transition-state theory on r2SCAN+rVV10 predicts that trichloro(cyclopentadienyl)hafnium adsorbed on a full inhibitor layer of acetic acid (bound by AcOH + OH* → C2H3O2* + H2O; 6.7 per nm²) on amorphous HfO2 with 6.7 OH per nm² (1.19 nm² cell, gas at 10 Pa) (remark: not checked against measurements; one patch of a glass that a learned potential made; with estimated vibrations) has a log10 θ_mol,eq (fractional, non-reactive) at 250 °C of -5.5. r2SCAN+rVV10 gives the reaction Mo(CO)6 → Mo(CO)5* + CO* at a full inhibitor layer of ethanol (bound by EtOH → C2H5O* + ½ H2; 6.7 per nm²) on TiN (100), bare (A = 1.78 nm² per cell) (remark: not checked against measurements; from a constrained structure, not a true saddle) an E_TS − E(separated reactants) of 1.51 eV and a ΔE_TS, inhibited minus uninhibited surface, each at its best site of 2.60 eV.